Computed values

We ran r2SCAN+rVV10//rev-vdW-DF2 on NH adsorbed on Si-terminated CoSi2(111) precovered with 9.9 N per nm² (1.12 nm² cell) (remark: the same calculation in rev-vdW-DF2 missed its lab check on clean surfaces; the surface itself rearranges; the layer rearranges into a higher form than its reference, and a lower one may exist; may include a further rebuilding of the surface) and found that its formation energy with NH3(g) and H2(g) as reference states is -0.91 eV and its ΔE_ads relative to the clean surface (positive = weaker adsorption) is -1.33 eV.

We ran DFT-HSE06 on a pair made of Ga-site Li and Ga-site Sc in GaN (gallium mononitride) (charge -1, spin 1/2, about C1 symmetry, nucleus: Sc with 4 N at 1.99 to 2.11 Å, part of the defect, 4.65 Å from the atom with the most spin) (remark: not checked against measurements; the sign means little, as η is near 1) and found that its nuclear quadrupole coupling constant of ⁴⁵Sc is 13.6 MHz and its η is 0.94.